Simulation summary

- amorphous InGaZnO4, O atom (neighbours Ga at 1.79 Å (which has 4 O), Zn at 1.93 Å (4 O), Zn at 1.94 Å (4 O)), defect-free, quenched sample 8, 1 eV broadening, energy scale calibrated to ZnO's measured peak: r²SCAN with half a core hole (remark: such values missed their lab check; a learned potential made the glass) oxygen K-edge XAS onset (0.25 Mb cross-section threshold) 532.42 eV, centroid energy of the O K-edge absorption spectrum between 528 and 548 eV 538.99 eV, 1st peak energy in O K-XANES (of 2 peaks) 538.1 eV, O K-edge XAS peak position (peak 2 of 2) 545.2 eV